Simulation summary

Crystal & Symmetry & Case & Method & Remark & Result \\
\hline
atomic C adlayer on Ir(100) & - & cell cross-section 1.19 nm^2 & rev-vdW-DF2 & the surface itself rearranges; lies above a mixture of thinner and denser layers in rev-vdW-DF2 & work function Φ at 8.4 nm⁻² 5.57 eV; mean net charge per adsorbate from Bader analysis, coverage 8.4 per nm² -0.56 e; work function Φ at 11.8 nm⁻² 5.29 eV; mean net charge per adsorbate from Bader analysis, coverage 11.8 per nm² -0.55 e \\
Pt2Al3 & P-3m1 & free-standing 0.75 nm diameter [10-10] nanowire, 20 atoms per repeat, as Al12Pt8 & r2SCAN & this method missed its lab check on elements' work functions; partly reconstructed from the ideal cut; a lower structure may have been missed; counted from a Fermi level inside its gap & work function Φ 4.39 eV \\
Cu$_2$Al$_3$ & P-3m1, #164 & freestanding 1 nm (0001) film, 10 atomic layers thick, Al surface and Cu subsurface layers on each side, 0.95 Å apart before relaxation & PBEsol on rescaled r2SCAN geometries & this method missed its lab check on elements' work functions & work function Φ 4.21 eV \\
PtAl2 & Fm-3m & free-standing 2.29 nm thick (110) film, 11 atomic layers & RPBE on rescaled r2SCAN geometries & this method missed its lab check on elements' work functions & work function Φ 4.40 eV \\
TaN & Fm-3m, #225 & free-standing [110] nanowire (d = 1.02 nm), wire stoichiometry Ta$_{12}$N$_{12}$, 24 atoms in the 1D unit cell & RPBE on rescaled r2SCAN geometries & this method missed its lab check on elements' work functions & work function Φ 3.99 eV \\
adlayer of dmbd on Al/Ru-terminated RuAl(110) & - & 1.01 nm² cell, dmbd: 2,3-dimethylbutadiene & rev-vdW-DF2 & - & work function Φ at 1.0 nm⁻² 4.28 eV; mean net charge per adsorbate from Bader analysis, coverage 1.0 per nm² -0.46 e; work function Φ at 2.0 nm⁻² 3.59 eV; mean net charge per adsorbate from Bader analysis, coverage 2.0 per nm² -0.66 e; work function Φ at 3.0 nm⁻² 3.26 eV; mean net charge per adsorbate from Bader analysis, coverage 3.0 per nm² -0.85 e \\
an adlayer of NH2 on Rh(100) & - & 1.16 nm² cell & rev-vdW-DF2 & - & work function Φ at 0.9 nm⁻² 4.99 eV; mean net charge per adsorbate from Bader analysis, coverage 0.9 per nm² -0.23 e; work function Φ at 3.4 nm⁻² 3.97 eV; mean net charge per adsorbate from Bader analysis, coverage 3.4 per nm² -0.26 e; work function Φ at 5.2 nm⁻² 3.48 eV; mean net charge per adsorbate from Bader analysis, coverage 5.2 per nm² -0.28 e \\
Ni$_2$Al$_3$ & P-3m1, #164 & free-standing [0001] nanowire (d = 0.59 nm), wire stoichiometry Al$_6$Ni$_4$, 10 atoms in the 1D unit cell & PBEsol on rescaled r2SCAN geometries & this method missed its lab check on elements' work functions; counted from a Fermi level inside its gap & work function Φ 4.36 eV \\